Within r2SCAN+rVV10, trigonal ZnGaIO6 (No. 150) is found to have a bulk modulus of 166 GPa.
Within r2SCAN+rVV10, tetragonal Cd14SiTe16 (No. 121) is found to have a bulk modulus of 35 GPa.
Within r2SCAN meta-GGA, monoclinic SrMgHf2S6 (No. 12) is found to have a bulk modulus of 45 GPa.
tetragonal ThTiO4 (No. 141) was studied in r2SCAN meta-GGA, where its bulk modulus equals 165 GPa.